At the PBEsol level, Bi4Ti9O18 [P-1, #2] shows a mass density of 5.22 g/cm^3, an energy relative to the most stable decomposition products of 84 meV atom⁻¹ and a density of states at the Fermi level of 0.20 per eV per atom. According to r²SCAN, TlGaO2 [Ima2, #46] has a mass density of 8.09 g/cm^3, an energy relative to the most stable decomposition products of -17 meV atom⁻¹ and an atomization energy per atom of 4.22 eV atom⁻¹. According to r2SCAN+rVV10, Ga2AsP [Pmc21] has a mass density of 4.79 g/cm^3, an energy relative to the most stable decomposition products of 16 meV atom⁻¹ and an atomization energy per atom of 3.63 eV atom⁻¹. At the r2SCAN+D4 level, orthorhombic GeSe shows a mass density of 5.25 g/cm^3 and an energy relative to the most stable decomposition products of 18 meV atom⁻¹. In the lab, GeSe (Pnma) shows a density of 5.6 g/cm³ (orthorhombic, 298 K). At the r2SCANh level, Ta7V7WPoO40 [Cm, #8] shows a mass density of 4.85 g/cm^3. At the r²SCAN level, YPt5Si [P4/mmm] shows a mass density of 15.74 g/cm^3, an energy relative to the most stable decomposition products of -25 meV atom⁻¹, an atomization energy per atom of 6.28 eV atom⁻¹ and a density of states at the Fermi level of 0.22 per eV per atom. At the r²SCAN level, KAgPaAsSe2 [Cmcm, #63] shows a mass density of 6.16 g/cm^3, an energy relative to the most stable decomposition products of 41 meV atom⁻¹ and an atomization energy per atom of 4.14 eV atom⁻¹. At the r²SCAN level, GdAg24Rh7F48 [P-1, #2] shows a mass density of 6.50 g/cm^3, an energy relative to the most stable decomposition products of 9 meV atom⁻¹ and an atomization energy per atom of 3.49 eV atom⁻¹. According to r²SCAN, Mn3Pt4Ga [I4/mmm, #139] has a mass density of 14.31 g/cm^3, an energy relative to the most stable decomposition products of 22 meV atom⁻¹, an atomization energy per atom of 5.13 eV atom⁻¹ and a density of states at the Fermi level of 0.26 per eV per atom. According to r2SCAN+rVV10, Cs2As6Te [Cm, #8] has a mass density of 3.68 g/cm^3, an energy relative to the most stable decomposition products of 122 meV atom⁻¹ and an atomization energy per atom of 2.82 eV atom⁻¹. At the PBEsol level, Ca2Y6Th2Sc2C15 [P2/m, #10] shows a mass density of 5.34 g/cm^3, an energy relative to the most stable decomposition products of 74 meV atom⁻¹ and a density of states at the Fermi level of 0.41 per eV per atom. According to r2SCAN+rVV10, Cd2Zn2PSe2Br [Pc, #7] has a mass density of 5.07 g/cm^3, an energy relative to the most stable decomposition products of 32 meV atom⁻¹ and an atomization energy per atom of 2.69 eV atom⁻¹. According to r2SCAN+rVV10, Mg3W2Mo2N8H2 [P-3m1] has a mass density of 7.98 g/cm^3, an energy relative to the most stable decomposition products of 2 meV atom⁻¹ and an atomization energy per atom of 5.51 eV atom⁻¹. According to r²SCAN, BiInO3 [R3c] has a mass density of 8.52 g/cm^3, an energy relative to the most stable decomposition products of 31 meV atom⁻¹ and an atomization energy per atom of 4.18 eV atom⁻¹. At the r²SCAN level, Bi7As9O24 [P1, #1] shows a mass density of 6.61 g/cm^3 and an energy relative to the most stable decomposition products of 5 meV atom⁻¹. According to r²SCAN, SrIr2 [P63/mmc, #194] has a mass density of 13.79 g/cm^3, an energy relative to the most stable decomposition products of 56 meV atom⁻¹, an atomization energy per atom of 5.67 eV atom⁻¹ and a density of states at the Fermi level of 0.74 per eV per atom. At the r2SCAN+rVV10 level, Mg6Cd2S7Cl2 [Immm, #71] shows a mass density of 3.42 g/cm^3, an energy relative to the most stable decomposition products of 45 meV atom⁻¹ and an atomization energy per atom of 3.74 eV atom⁻¹. According to r²SCAN, Pd7Sc2Nb12Mo8Se8S32 [R3m, #160] (spin-unpolarized) has a mass density of 5.62 g/cm^3, an atomization energy per atom of 5.02 eV atom⁻¹ and a density of states at the Fermi level of 0.281 per eV per atom. According to r²SCAN, Pd2Hg2Al [I4/mmm] has a mass density of 12.27 g/cm^3, an energy relative to the most stable decomposition products of 40 meV atom⁻¹, an atomization energy per atom of 3.00 eV atom⁻¹ and a density of states at the Fermi level of 0.31 per eV per atom. At the r²SCAN level, Sr8Hf2TiGe5O24 [I41/amd, #141] shows a mass density of 6.52 g/cm^3, an energy relative to the most stable decomposition products of 43 meV atom⁻¹ and an atomization energy per atom of 5.86 eV atom⁻¹. According to r²SCAN, Ta3B4As2 [Immm, #71] has a mass density of 10.46 g/cm^3, an energy relative to the most stable decomposition products of 170 meV atom⁻¹, an atomization energy per atom of 6.51 eV atom⁻¹ and a density of states at the Fermi level of 0.33 per eV per atom. According to r²SCAN, Si2BP [I-42d, #122] has a mass density of 2.68 g/cm^3, an energy relative to the most stable decomposition products of 36 meV atom⁻¹ and an atomization energy per atom of 4.93 eV atom⁻¹. According to r²SCAN, Y3Ir3Sn [Cmcm] has a mass density of 10.55 g/cm^3, an energy relative to the most stable decomposition products of 39 meV atom⁻¹, an atomization energy per atom of 6.14 eV atom⁻¹ and a density of states at the Fermi level of 0.70 per eV per atom. According to r²SCAN, Hf8Zr13Nb6N27 [Fm-3m, #225] has a mass density of 9.39 g/cm^3, an energy relative to the most stable decomposition products of 76 meV atom⁻¹, an atomization energy per atom of 7.17 eV atom⁻¹ and a density of states at the Fermi level of 0.34 per eV per atom. At the r²SCAN level, NaGdGe38Se32S8 [P1, #1] shows a mass density of 4.78 g/cm^3, an energy relative to the most stable decomposition products of 87 meV atom⁻¹ and an atomization energy per atom of 3.47 eV atom⁻¹. According to r²SCAN, V5Pd51In8 [I4mm, #107] has a mass density of 11.14 g/cm^3, an atomization energy per atom of 4.25 eV atom⁻¹ and a density of states at the Fermi level of 0.698 per eV per atom. According to r²SCAN, CsHf5Zr2N8 [R-3m] has a mass density of 10.49 g/cm^3, an energy relative to the most stable decomposition products of 64 meV atom⁻¹, an atomization energy per atom of 6.88 eV atom⁻¹ and a density of states at the Fermi level of 0.25 per eV per atom. At the r²SCAN level, CuHf2N3 [R-3m] shows a mass density of 9.94 g/cm^3, an energy relative to the most stable decomposition products of 34 meV atom⁻¹ and an atomization energy per atom of 6.59 eV atom⁻¹. At the r²SCAN level, AuSi7(P2O7)8 [P-1] shows a mass density of 3.18 g/cm^3 and an energy relative to the most stable decomposition products of 28 meV atom⁻¹. At the r²SCAN level, S3O7 [P1, #1] shows a mass density of 2.02 g/cm^3, an energy relative to the most stable decomposition products of 38 meV atom⁻¹ and an atomization energy per atom of 3.91 eV atom⁻¹. At the r2SCAN+D4 level, Ta2MoTe6 [C2/m] shows a mass density of 8.25 g/cm^3, an energy relative to the most stable decomposition products of 20 meV atom⁻¹ and a density of states at the Fermi level of 0.27 per eV per atom. According to r²SCAN, ordered Mg0.8Zn0.2O [C2/m, #12] has a mass density of 4.32 g/cm^3 and an atomization energy per atom of 4.94 eV atom⁻¹.